DFT results

At the PBEsol level, a two-dimensional structure of In3GaTe2Se2 (uniaxially strained in-plane by +2%, normal to a shortest lattice vector) shows a theoretical minimum vertical band gap of 1.217 eV.
According to PBEsol, Na2AlBC2 (space group P-6m2) (external pressure of 6 GPa) has a ΔV/V of -6.643 %.
At the PBEsol level, BiInS3 (space group R3c) shows a softest optical mode frequency at q = 0 (negative if unstable) of 51.06 cm⁻¹.
At the LDA level, hexagonal iron selenide (space group P63/mmc) shows a magnetization M of 1.09 Bohr magnetons per atom.
At the MACE-MPA-0 (machine-learned potential) level, tetragonal bilayer strontium ruthenate (uniaxial [100] strain of +1%) shows a strain-induced change in total energy of 0.470 meV atom⁻¹ and a longitudinal stress in uniaxial tension (+) or compression (−) of 1.101 GPa.
According to PBEsol, In2Ga3AlAs6 (space group Cm) (+2% strain along [100], no Poisson relaxation) has an avg. NN distance rNN of 2.497 angstrom, a shortest As–neighbor distance in the first coordination shell of 2.443 angstrom and a longest As bond length in the first coordination shell of 2.654 angstrom.
According to PBEsol, Cu3Zn2Al5 (space group Cm) (uniaxial [001] strain of -1.2%) has an a-axis lattice constant of 12.14 angstrom, a b-axis length of 4.203 angstrom, a lattice parameter c of 6.945 angstrom, a theoretical density of 5.241 g/cc, an avg. NN distance rNN of 2.475 angstrom and a shortest Zn–neighbor distance in the first coordination shell of 2.483 angstrom.
According to PBEsol, AuCoIn2Sn6 (space group C2) has a mean bond length between the Co site and its 8 nearest neighbours of 2.658 angstrom.